When B1 InN(001) (7.0 Å thick) is calculated with PBE, the electronic density of states near the Fermi level (within about 0.2 eV) is 0.116 states/eV per atom. When tetragonal BaCa$_2$NBi (No. 123) is calculated with PET-OMAD-S (machine-learned potential), the polycrystalline shear modulus in the Voigt-Reuss-Hill approximation is 37.11 GPa, the VRH Young's modulus is 87.82 GPa, the largest normal-mode wavenumber at the simulation cell's Brillouin-zone center is 261.4 1/cm, the ν$_H$ is 0.183, the polycrystalline P-wave velocity is 4.173 km/s and the transverse sound velocity v$_t$ of the polycrystalline aggregate is 2.599 km/s. We ran LDA on orthorhombic ZrGeO$_4$ (No. 65) and found that its low-frequency dielectric constant is 22. When the (100) surface plane of sellaite (MgF$_2$) (4.6 Å thick) is calculated with HSE06@PBE, the electron affinity is 2.6 eV.